First-principles data

MACE-MPA-0 (machine-learned potential) gives BaPtIrGa2 (I-4m2) (remark: without LO-TO splitting) a highest phonon wavenumber at q = 0 (without LO–TO splitting) of 197 1/cm.

EAM (force field) predicts that Pd8Al (I4/mmm) (remark: without LO-TO splitting) has a highest phonon wavenumber at q = 0 (without LO–TO splitting) of 273 1/cm.

SevenNet-l3i5 (machine-learned potential) predicts that Cu3AuMg6 (Amm2) has a formation energy of -0.18 eV atom⁻¹.

DFT-PBEsol predicts that ScPd2Ga4 (R-3m) (under uniaxial strain of -2% in the [11-20] direction) has a calculated band-gap energy of 0.00 eV.

PET-OMAD-S (machine-learned potential) gives scandium trihydride (ScH3) (R-3c) (under 10 GPa pressure) a V/N of 8.1 Å^3/atom.

HISS gives CH7P7O4 (Pc) (-1% biaxial strain parallel to (100)) (remark: doubtful) a harmonic average of the effective mass of holes over crystal directions of 1.496 m_e.

DFT-r2SCAN predicts that Y2Ni6AlTl3 (C2/m) has a density of states within about 0.4 eV of the Fermi energy of 0.822 states/eV per atom.

PET-OMat-S+D3(BJ) (machine-learned potential) gives C4H9NO4Se (Pc) a V/N of 9.7 Å^3/atom.

DFT-r2SCAN gives Pb2MgZnSe4 (Pmmm) a density of states within about 0.2 eV of the Fermi energy of 0.131 states/eV per atom.

r2SCANh gives Cs2Ag2HfS4 (C222) (in the Cs2Na2HfS4 lattice) a calculated direct band gap of 3.327 eV.

SevenNet-0+D3(BJ) (machine-learned potential) predicts that Ga4InAs2Sb3 (Imm2) has a bulk modulus K of 48 GPa.

SCAN predicts that La3RuSn (Pm-3m) has a calculated band-gap energy of 0.00 eV.